{"formula": "Fe3CoPtNi", "sg": "P4mm, No. 99", "xc": "EAM (force field)", "remark": "doubtful: it relaxed to a cell whose proportions differ from the given one's by over 8%; without LO-TO splitting", "top zone-centre optical mode [cm-1]": 284}